DFT results

At the TASK on r2SCAN geometries level, Si-doped cubic BN (F-43m) with 3.12% of the N sites substituted (2.7×10²¹ cm⁻³) (periodic array of neutral dopants, at the undoped r2SCAN lattice, site symmetry 3m, no spin-orbit coupling) (remark: not checked against measurements; another form is close in energy, and other methods may prefer it) shows a doping-induced valence band edge shift (aligned at the host cores) of -0.421 eV, a VBM spectral weight of 69 %, a Si character of the VBM of 2.7 %, a difference in valence band edge energy between spin channels (minority minus majority) of 0.070 eV, a doping-induced conduction band edge shift (aligned at the host cores) of -0.012 eV and an unfolded spectral weight of the conduction band minimum of 96 %. At the TASK on r2SCAN geometries level, 4H-SiC (P63mc) with V on 2.78% of the Si sites (1.3×10²¹ cm⁻³) (periodic array of neutral dopants, site beside 4 C (quasi-cubic), at the undoped r2SCAN lattice, site symmetry m, no spin-orbit coupling) (remark: not checked against measurements; another form is close in energy, and other methods may prefer it) shows a doping-induced valence band edge shift (aligned at the host cores) of -0.086 eV, a VBM spectral weight of 92 %, a V character of the VBM of 1.3 % and a difference in valence band edge energy between spin channels (minority minus majority) of 0.006 eV. At the r2SCAN meta-GGA level, GaAlAs2 (P-4m2) containing 1.4×10²¹ C atoms/cm³ in place of 12.5% of the Al atoms (ordered alloy, periodic array of neutral dopants, at the undoped r2SCAN lattice, no spin-orbit coupling) (remark: not checked against measurements) shows a doping-induced valence band edge shift (aligned at the host cores) of 0.012 eV, a VBM spectral weight of 95 %, a C character of the VBM of 1.2 %, a difference in valence band edge energy between spin channels (minority minus majority) of 0.011 eV, a doping-induced conduction band edge shift (aligned at the host cores) of -0.095 eV and an unfolded spectral weight of the conduction band minimum of 91 %. According to HSE06 on r2SCAN geometries, Se-doped InSb (F-43m, 9.0×10²⁰ cm⁻³, 6.25% of Sb sites substituted) (periodic array of neutral dopants, at the undoped r2SCAN+rVV10 lattice, no spin-orbit coupling) (remark: not checked against measurements) has a doping-induced valence band edge shift (aligned at the host cores) of -0.131 eV, a VBM spectral weight of 94 %, a Se character of the VBM of 1.9 %, a doping-induced conduction band edge shift (aligned at the host cores) of -0.329 eV, an unfolded spectral weight of the conduction band minimum of 92 % and a projection of the CBM state onto Se of 2.8 %. According to LAK on r2SCAN geometries, MgZnO2:Zr (Pmc2₁, No. 26) with Zr substituting for 3.12% of the Mg (6.6×10²⁰ cm⁻³) (ordered alloy, periodic array of neutral dopants, at the undoped r2SCAN lattice, no spin-orbit coupling) (remark: not checked against measurements) has a doping-induced valence band edge shift (aligned at the host cores) of -0.008 eV, a VBM spectral weight of 89 %, a Zr character of the VBM of 0.0 %, a doping-induced conduction band edge shift (aligned at the host cores) of -0.063 eV, an unfolded spectral weight of the conduction band minimum of 98 % and a projection of the CBM state onto Zr of 0.9 %. According to HSE06 on r2SCAN geometries, La-doped cubic SrTiO3 (Pm-3m) with 12.5% of the Sr sites substituted (2.1×10²¹ cm⁻³) (periodic array of neutral dopants, at the undoped r2SCAN lattice, no spin-orbit coupling) (remark: not checked against measurements; forms that distort the whole host were lower) has a doping-induced valence band edge shift (aligned at the host cores) of -0.143 eV, a VBM spectral weight of 99 %, a La character of the VBM of 0.4 %, a doping-induced conduction band edge shift (aligned at the host cores) of 0.030 eV, an unfolded spectral weight of the conduction band minimum of 99 % and a projection of the CBM state onto La of 0.7 %. At the TASK on r2SCAN geometries level, Na-doped CdTe (F-43m, 4.5×10²⁰ cm⁻³, 3.12% of Cd sites substituted) (periodic array of neutral dopants, at the undoped r2SCAN+rVV10 lattice, no spin-orbit coupling) (remark: not checked against measurements) shows a doping-induced valence band edge shift (aligned at the host cores) of 0.043 eV, a VBM spectral weight of 98 %, a Na character of the VBM of 0.0 %, a doping-induced conduction band edge shift (aligned at the host cores) of 0.099 eV, an unfolded spectral weight of the conduction band minimum of 95 % and a projection of the CBM state onto Na of 0.0 %. According to TASK on r2SCAN geometries, C-doped BP (F-43m, 6.7×10²⁰ cm⁻³, 1.56% of B sites substituted) (periodic array of neutral dopants, at the undoped r2SCAN lattice, no spin-orbit coupling) (remark: not checked against measurements) has a doping-induced valence band edge shift (aligned at the host cores) of -0.040 eV, a VBM spectral weight of 99 %, a C character of the VBM of 0.5 %, a doping-induced conduction band edge shift (aligned at the host cores) of -0.114 eV, an unfolded spectral weight of the conduction band minimum of 81 % and a projection of the CBM state onto C of 3.7 %. At the LAK on r2SCAN geometries level, P6_3mc ZnO with a substitutional Tl_Zn concentration of 5.9×10²⁰ cm⁻³ (1.39% of Zn sites) (periodic array of neutral dopants, at the undoped r2SCAN lattice, no spin-orbit coupling) (remark: not checked against measurements; its carriers are neither clearly free nor bound) shows a doping-induced valence band edge shift (aligned at the host cores) of 0.000 eV, a VBM spectral weight of 98 %, a Tl character of the VBM of 0.1 % and a difference in valence band edge energy between spin channels (minority minus majority) of 0.009 eV. According to LAK on r2SCAN geometries, S-doped InSb (F-43m, 9.0×10²⁰ cm⁻³, 6.25% of Sb sites substituted) (periodic array of neutral dopants, at the undoped r2SCAN+rVV10 lattice, no spin-orbit coupling) (remark: not checked against measurements) has a doping-induced valence band edge shift (aligned at the host cores) of -0.134 eV, a VBM spectral weight of 91 %, a S character of the VBM of 1.6 %, a doping-induced conduction band edge shift (aligned at the host cores) of -0.364 eV, an unfolded spectral weight of the conduction band minimum of 88 % and a projection of the CBM state onto S of 3.1 %. According to TASK on r2SCAN+rVV10 geometries, Se-doped 2H-MoTe2 (P63/mmc) with 1% of Te sites substituted (2.6×10²⁰ cm⁻³) (bulk layered crystal, periodic array of neutral dopants, at the undoped r2SCAN+rVV10 lattice, no spin-orbit coupling) (remark: not checked against measurements) has a doping-induced valence band edge shift (aligned at the host cores) of 0.003 eV, a VBM spectral weight of 100 %, a Se character of the VBM of 0.3 %, a doping-induced conduction band edge shift (aligned at the host cores) of 0.005 eV, an unfolded spectral weight of the conduction band minimum of 100 % and a projection of the CBM state onto Se of 0.2 %. According to TASK on r2SCAN geometries, the P63mc phase of GaN incorporating 2.7×10²¹ In atoms per cm³ in place of 6.25% of its Ga atoms (periodic array of neutral dopants, at the undoped r2SCAN lattice, no spin-orbit coupling) (remark: not checked against measurements) has a doping-induced valence band edge shift (aligned at the host cores) of 0.072 eV, a VBM spectral weight of 90 %, an In character of the VBM of 4.4 %, a doping-induced conduction band edge shift (aligned at the host cores) of -0.084 eV, an unfolded spectral weight of the conduction band minimum of 99 % and a projection of the CBM state onto In of 4.1 %. According to TASK on r2SCAN geometries, wurtzite CdSe (P63mc) with Cl on 1.39% of the Se sites (2.4×10²⁰ cm⁻³) (periodic array of neutral dopants, at the undoped r2SCAN+rVV10 lattice, no spin-orbit coupling) (remark: not checked against measurements) has a doping-induced valence band edge shift (aligned at the host cores) of -0.024 eV, a VBM spectral weight of 98 %, a Cl character of the VBM of 0.1 %, a doping-induced conduction band edge shift (aligned at the host cores) of -0.046 eV, an unfolded spectral weight of the conduction band minimum of 99 % and a projection of the CBM state onto Cl of 0.4 %. According to TASK on r2SCAN geometries, heavily Ti-doped 4H-SiC (P6_3mc) with 2.78% substitution on the Si sublattice (1.3×10²¹ cm⁻³) (periodic array of neutral dopants, site beside 4 C (quasi-cubic), at the undoped r2SCAN lattice, site symmetry 3m, no spin-orbit coupling) (remark: not checked against measurements; another form is close in energy, and other methods may prefer it) has a doping-induced valence band edge shift (aligned at the host cores) of -0.081 eV, a VBM spectral weight of 95 %, a Ti character of the VBM of 1.2 %, a doping-induced conduction band edge shift (aligned at the host cores) of -0.072 eV, an unfolded spectral weight of the conduction band minimum of 80 % and a projection of the CBM state onto Ti of 42 %. At the r2SCAN meta-GGA level, C-doped AlP (F-43m, 3.8×10²⁰ cm⁻³, 1.56% of P sites substituted) (periodic array of neutral dopants, at the undoped r2SCAN lattice, no spin-orbit coupling) (remark: not checked against measurements) shows a doping-induced valence band edge shift (aligned at the host cores) of 0.042 eV, a VBM spectral weight of 99 %, a C character of the VBM of 1.5 %, a doping-induced conduction band edge shift (aligned at the host cores) of 0.033 eV, an unfolded spectral weight of the conduction band minimum of 100 % and a projection of the CBM state onto C of 0.3 %. At the r2SCAN meta-GGA level, Se-doped SiGe (F-43m, 7.3×10²⁰ cm⁻³, 3.12% of Si sites substituted) (ordered alloy, periodic array of neutral dopants, at the undoped r2SCAN lattice, site symmetry -43m, no spin-orbit coupling) (remark: not checked against measurements; its carriers are neither clearly free nor bound) shows a doping-induced valence band edge shift (aligned at the host cores) of -0.099 eV, a VBM spectral weight of 96 % and a Se character of the VBM of 2.1 %.